Calculations on the etch step (*Si)GeH2F + HCl(g) → *SiH + GeH2ClF(g) (HCl breaking the last Ge-Si back bond) on Si(111) with a monolayer of H (one on each outermost Si atom) (1.15 nm² surface cell) with r²SCAN+rVV10 yield a μ_⊥(TS) − μ_⊥(initial surface) per cell, positive toward the vacuum of -0.06 e Å, a TS Hirshfeld charge (reacting Si atom) of 0.05 e, a TS Hirshfeld charge (reacting Ge atom) of 0.38 e, a TS Hirshfeld charge (reacting Cl atom) of -0.21 e, a TS Hirshfeld charge (reacting H atom) of -0.01 e and an outward dipole difference per cell, μ_final − μ_initial, between the surfaces after and before the step, with any gaseous product desorbed of 0.12 e Å.